Computed values

GeTe (R3m), polar rhombohedral structure, in biaxial tension in (10-10), equal strains in the plane, free along its normal by r²SCAN (remark: not checked against measurements; in r2SCAN an instability sets in before the peak) -> ideal biaxial strength (first peak of the true stress) 3.80 GPa, engineering biaxial strain at the peak stress 18 %, ratio of the ideal strength to the biaxial modulus 0.065
(111)-oriented Si slab with each top Si atom singly terminated by H, recoil ejection of H from the surface, recoil of the topmost H atom (1 H-Si bond to the surface) at 25° to the outward normal, random open azimuth, 1.15 nm² supercell at 0 K by r²SCAN (remark: Bader's method divides the host's own bonds unreliably) -> mean Bader charge of the Si bonded to it (before the kick) 0.66 e
interstitial O near the interface of SiO2 on Si0.5Ge0.5(001) strained to Si, 0.3 Å into the amorphous SiO2 from interface 1, bonded to 2 Si at charge 0, bonded to 2 Si at charge -2, Fermi level at the VBM of Si0.5Ge0.5, against O2 molecules by r²SCAN (remark: one site in one model; its rebonding leaves an atom further out short of a bond; not checked against measurements) -> formation energy (charge -1) -0.97 eV, formation energy (charge -2) -0.55 eV
intermediate 2 for H2SO5 oxidation of the Ge-Si bond of GeH(OH)2-SiH3 (SiGe cluster model) in aqueous solution, 3 further explicit waters, etchant at 1 mol/L, its parts already together, multistep oxidation; at this point: with the bond broken and nothing in its place by B3LYP-D4/C-PCM -> Ge-Si distance (bond to the leaving group) 4.248 Å
corundum (Al2O3), La–vacancy complex (La_Al–v_O), spin magnetic moments of 0 and 1 μB in charge states 0 and -1, respectively by r²SCAN (remark: such barriers missed their lab check, and real ones can be far lower) -> classical capture barrier from the configuration-coordinate curves (electron capture at charge 0) 0.01 eV, Marcus capture barrier (electron capture at charge 0) 0.01 eV
hafnon (HfSiO4), La–Si complex (La_Hf–Si_Hf), charge -2, spin 1/2, about C1 symmetry, nucleus: La with 8 O at 2.29 to 2.46 Å, part of the defect, 3.29 Å from the atom with the most spin by HSE06 (remark: the isotropic part lacks core polarization) -> principal ¹³⁹La hyperfine value (smallest in size) 4.78 MHz, principal ¹³⁹La hyperfine value (middle in size) 5.31 MHz, principal ¹³⁹La hyperfine value (largest in size) 7.37 MHz
amorphous Ga2O3, O atom (neighbours Ga at 1.84 Å (which has 4 O), Ga at 1.88 Å (5 O), Ga at 1.95 Å (6 O)), pristine, quenched model 6, 1 eV broadening, energies calibrated against the measured ZnO peak by LAK with a full core hole on r2SCAN geometries (remark: such values missed their lab check; a learned potential made the glass) -> onset of the O K-edge absorption (where the cross-section reaches 0.25 Mb) 533.03 eV, centroid of the O K-edge absorption (over 528 to 548 eV) 538.94 eV, peak energy of the O K-edge absorption (1st of 3 peaks) 535.1 eV, peak energy of the O K-edge absorption (2nd of 3 peaks) 536.8 eV, peak energy of the O K-edge absorption (3rd of 3 peaks) 538.1 eV
amorphous Al2O3 film with Mo(110) top and bottom electrodes and 6.2 × 10¹⁴ cm⁻² of extra oxygen, O atom (bonded to 3 Al at 1.76 to 1.94 Å; 2.7 Å from the defect's centre; 3.6 Å into the amorphous Al2O3 from the electrode's outer plane) at interstitial Cl (2.2 Å into the amorphous Al2O3 from the electrode's outer plane) in a stack by PBEsol ΔSCF on r2SCAN geometries (remark: atoms' shifts narrowly missed their lab check; one small model of the interface; the stack has a lower, rebuilt form; includes a wider rearrangement of the stack; the oxide's binding energies are probably too high) -> core-level O 1s binding energy (from the Fermi level, calibrated to one measured line) 531.46 eV
CH3 adsorbed on Mo(110) precovered with 1.1 PhMe per nm², slab area 1.75 × 10⁻¹⁴ cm² per cell by rev-vdW-DF2 (remark: this method missed its lab check on clean surfaces) -> adsorption energy (negative if bound) -2.66 eV
HCOOH on MeCp-covered Ir(211) (MeCp coverage 1.6 nm⁻²), slab area 1.82 × 10⁻¹⁴ cm² per cell by optB88-vdW//rev-vdW-DF2 (remark: the same calculation in rev-vdW-DF2 missed its lab check on clean surfaces) -> adsorption energy (negative if bound) -1.11 eV
non-crystalline InGaZnO4 formed by cooling at 3 kelvin per picosecond, O atom (neighbours Zn at 1.98 Å (which has 4 O), In at 2.08 Å (5 O), In at 2.13 Å (5 O), In at 2.54 Å (4 O); 3.09 Å from the defect) at an O vacancy (charge 0; the missing O was bonded to 3 In; nearest metals In at 1.9 Å, In at 2.0 Å, In at 2.1 Å, Zn at 2.9 Å and Ga at 3.4 Å), 1 eV broadening, energies calibrated against the measured ZnO peak by LAK with a full core hole on r2SCAN geometries (remark: such values missed their lab check; a learned potential made the glass) -> onset of the O K-edge absorption (where the cross-section reaches 0.25 Mb) 531.06 eV, centroid of the O K-edge absorption (over 528 to 548 eV) 538.14 eV, peak energy of the O K-edge absorption (1st of 4 peaks) 532.3 eV, peak energy of the O K-edge absorption (2nd of 4 peaks) 535.0 eV, peak energy of the O K-edge absorption (3rd of 4 peaks) 537.5 eV, peak energy of the O K-edge absorption (4th of 4 peaks) 541.5 eV
initially bare bixbyite In2O3(111), after adsorbing 6.8 HBr per nm², reaction HBr(g) → HBr(surface, split or whole), 1.78 nm² cell by RPBE//r2SCAN+rVV10 (remark: not checked against measurements; a rebuilt layer, which a real surface needn't reach) -> mean reaction energy (from 5.1 per nm² up to this coverage) -0.79 eV